Computed values

* V_O near the a-SiO2/a-InGaZnO4 interface, layer: amorphous InGaZnO4, distance from interface 1: 2.2 Å, bonded atoms: 1 Ga + 1 In + 1 Zn: hybrid DFT (HSE06) (remark: one site in one model; the glass itself may hold the carrier; a lower structure may be missing; this method missed its lab check) thermodynamic charge-state transition energy (+2/0) measured from the valence band top of amorphous InGaZnO4 2.57 eV, conduction band minimum of amorphous InGaZnO4 minus the (+2/0) charge transition level 0.06 eV, thermodynamic charge-state transition energy (+2/0) measured from the valence band top of amorphous SiO2 2.94 eV, conduction band minimum of amorphous SiO2 minus the (+2/0) charge transition level 4.53 eV